lead palladium oxide [Imma, orthorhombic] / optB88-vdW / electronic density of states near the Fermi level (within about 0.4 eV) 0.106 states/eV per atom
CuMnZrS4 [Imma], neutral Mn-on-Zr antisite, 28-atom cell / r2SCAN / average outward displacement of the defect's nearest neighbors -0.111 Å / largest displacement magnitude among host-lattice atoms 0.135 Å
(11-20) PbSb2O6-type manganese antimonate surface, 5.2 Å film / PBEsol (remark: doubtful) / work function Φ 5.8 eV
(100) AuCs2H5 surface [I4mm, tetragonal], 15.5 Å film / TASK / theoretical lowest direct band-gap energy E_dir 2.609 eV
(100) Tl2CaBr4 surface [C2/m, monoclinic], 12.2 Å film / r2SCAN / electron affinity χ 2.7 eV
TaZn3 [P63/mmc], (0001) surface, 11.1 Å film / r2SCAN+SOC / work function Φ 4.3 eV
Rh8Cu [I4/mmm] / HSEsol / theoretical energy band gap 0.0 eV
copper germanium telluride [Cmc21, orthorhombic] / r2SCAN+D3(BJ) (remark: doubtful: it includes the strain energy of another functional's geometry) / ΔEf -0.1 eV/atom; vs measured: Cu2GeTe3 (phase not stated): formation enthalpy = -92 kJ/mol (298 K, EMF)